AgCd$_{2}$AlSe$_{4}$ [I$\bar{4}$2m], neutral Kr at an interstitial site, 32-atom cell, chemical potentials of the pure elements
functional: DFT-PBEsol
formation enthalpy: 2.65 eV

tetragonal B2CNdRh2 [I4/mmm]
functional: PBEsol+SOC
magnetic moment per atom: 0.49 Bohr magnetons per atom

Zr2CoNi [P21/m], (010) surface, 6.0 Å film
functional: DFT-r2SCAN
electronic density of states near the Fermi level (within about 0.2 eV): 0.793 states/eV per atom

Nb$_{2}$Cu$_{3}$Al (10$\bar{1}$0) [P6$_{3}$/mmc], film thickness 4.3 Å
functional: DFT-PBEsol
surface formation energy: 2.21 J/m2